First-principles data

## ordered CuSbSe0.75S0.25Te [Pm]
r2SCAN+D3(BJ) results
shortest distance from Te to its first shell of neighbours: 2.578 Å
longest distance from Te to its first shell of neighbours: 2.637 Å